Calculated properties

Compound  System  Method  Remark  Result
α-cristobalite SiO₂(101) surface with 4.9 Si-CH₃ groups per nm²  O atom (in C5H8O2; bonded to C, and to Si of the surface; accepting an H bond from O) of reacted acetylacetone (enol) (turned into C6H11O2 (with CH3 from the slab, on Si)), θ = 0.61 nm⁻²  r²SCAN ΔSCF on r²SCAN+rVV10 geometries  its lab check passed, but had no case like this; other products may be lower  binding energy E_b of the oxygen 1s level with respect to the vacuum level of the surface without adsorbates (calibrated to one measured line) 536.79 eV; ΔE_B(O 1s) relative to the substrate line -0.03 eV; initial-state part of BE(O 1s) − BE(substrate O 1s) 0.36 eV; relaxation contribution to the O 1s chemical shift with respect to the substrate peak -0.39 eV
clean m-HfO₂(001)  O atom (bonded to H and C, and to 2 Hf of the surface; donating an H bond to O) of intact adsorbed EtOH, θ = 0.95 nm⁻²  HSE06 ΔSCF on r²SCAN+rVV10 geometries  its lab check passed, but had no case like this; the surface is metastable, as it has a lower form; at best metastable, as a reacted form is lower  binding energy E_b of the oxygen 1s level with respect to the vacuum level of the surface without adsorbates (calibrated to one measured line) 539.38 eV; ΔE_B(O 1s) relative to the substrate line 3.34 eV
α-Al₂O₃ (0001) (hydroxylated, bridging OH: 15.3 nm⁻²)  surface O atom (bonded to H and 2 Al, and to Al of the adsorbate; donating 2 H bonds to O; 0.1 Å above the adsorbate-free surface's top heavy atom) beside the adsorbed product of the step O-AlMe2* + O3 → O-AlMe(CH2-OOOH)* (earlier: AlMe3 monomer binds at O-H and loses Me as CH4), θ = 0.73 nm⁻²  PBEsol ΔSCF on r²SCAN+rVV10 geometries  its lab check passed, but had no case like this; the product may have lower forms  binding energy E_b of the oxygen 1s level with respect to the vacuum level of the surface without adsorbates (calibrated to one measured line) 535.90 eV; ΔE_B(O 1s) relative to the substrate line 1.56 eV